## single-layer SnS-type SiGeTe2 with upper Si/Te and lower Ge/Te atoms, relaxed from a polar start
LDA results
remark: not checked against measurements; another form is lower than the polar one
a_armchair: 4.175 angstrom
lattice constant along the zigzag (ZZ) axis: 4.096 angstrom
out-of-plane distance Δz between the two surface atomic planes: 2.95 angstrom
ferroelectric displacement of the metal atoms in the armchair direction: 0.210 angstrom
vacuum-to-vacuum electrostatic potential step (top minus bottom): -0.130 V

## Janus monolayer of SnS-type Pb2SeTe with the PbSe half above and the PbTe half below, relaxed from a polar start
r2SCAN+rVV10 results
remark: not checked against measurements
a_armchair: 4.557 angstrom
lattice constant along the zigzag (ZZ) axis: 4.486 angstrom
out-of-plane distance Δz between the two surface atomic planes: 3.03 angstrom
ferroelectric displacement of the metal atoms in the armchair direction: 0.167 angstrom
2D polarisation P_∥ parallel to the layer: 123 pC/m
vacuum-to-vacuum electrostatic potential step (top minus bottom): 0.138 V